Computed values

With PBEsol, we obtain for the band of the O-H stretch of hydrogen-bonded OH bonded to Si (one mode per cell) at the reacting site before the step O-Ru(C5H5)* + H2O + H2O → O-Ru(OH)* + CpH + H2O (earlier: RuCp2 binds at O-H and loses Cp as CpH) on α-cristobalite SiO2(101) with 4.9 single silanols per nm² (1.6 nm² cell) (remark: not checked against measurements) an IR band intensity per simulation cell (electric field along the surface normal) of 33 km/mol.